Computed values

Within mBEEF, a Pt2MoSiGe2(010) slab (space group Pmc21) (9.3 Å thick layer) is found to have a work function of 4.42 eV. The (010) surface of Y5ZrSb6 (space group C2/m) (12.8 Å film) was studied in rev-vdW-DF2, where its work function equals 3.77 eV. Within GGA-PBEsol, an Al5WTi6(010) slab (space group Cmmm) (18.5 Å thick layer) is found to have a work function of 4.40 eV. Within HSE12s, the (110) surface of MgSc4Al5 (space group P4/mmm) (4.5 Å film) is found to have a work function of 3.50 eV. A thin film exposing the (110) face of AlCuNiIr (thickness of about 8 Å, with substitution of the outermost Al by Ga) was studied in GGA-PBEsol, where its work function equals 4.98 eV. The (010) surface of LaIrIn2 (space group Cmcm) (15.3 Å film) was studied in r²SCAN, where its work function equals 3.13 eV. Within r2SCAN+SOC, a tetragonal molybdenum digermanide(100) slab (9.9 Å thick layer) is found to have a work function of 4.70 eV. Within LDA, the (110) surface of Nb3In (space group P4/mmm) (7.2 Å film) is found to have a work function of 4.50 eV. Within GGA-PBEsol, the (010) surface of Y3Ru2Ge4 (space group C2/m) (6.4 Å film) is found to have a work function of 3.96 eV. a Ni2TiHf(010) slab (space group P21/m) (9.9 Å thick layer) was studied in GGA-PBEsol, where its work function equals 4.20 eV. Within GGA-PBEsol, the (100) surface of Ba2O (space group P4/nmm) (10.1 Å film) is found to have a work function of 2.09 eV. Within HSE06, an InAg2(101) slab (space group I41/amd) (8.2 Å thick layer) is found to have a work function of 4.21 eV. Within GGA-PBEsol, a (110) film of CrMnAl2 (about 10 Å thick) is found to have a work function of 4.58 eV. a GaTi2N MAX phase(10-10) slab (10.3 Å thick layer) was studied in r²SCAN, where its work function equals 3.97 eV. Within WC, a GaY3Si3(100) slab (space group Imm2) (9.7 Å thick layer) is found to have a work function of 3.76 eV. a Zn2PtTa(110) slab (space group P4mm) (4.0 Å thick layer) was studied in vdW-DF3-opt1, where its work function equals 4.63 eV. Within r²SCAN, a Sc3P2(010) slab (space group Pnma) (3.7 Å thick layer) is found to have a work function of 3.14 eV. Within MS-PBEl, the (100) surface of SrPt2CuGa (space group I-4m2) (4.2 Å film) is found to have a work function of 3.71 eV. Within MS-PBEl, an IrRu2Sc3(10-10) slab (space group P-3m1) (7.8 Å thick layer) is found to have a work function of 3.59 eV. Within optPBE-vdW, an Al4CuNi5(110) slab (space group P4/mmm) (8.1 Å thick layer) is found to have a work function of 4.86 eV. Within GGA-PBEsol, an IrScY(001) slab (space group Pnma) (4.3 Å thick layer) is found to have a work function of 2.80 eV. Within HSE06, an In3Sc2Sr(101) slab (space group P4/mmm) (6.9 Å thick layer) is found to have a work function of 3.45 eV. a Ni3Sb2As2(010) slab (space group P21/c) (15.9 Å thick layer) was studied in r²SCAN, where its work function equals 4.78 eV. The (110) surface of HfZrAg (space group I4mm) (11.3 Å film) was studied in r2SCAN+SOC, where its work function equals 3.76 eV.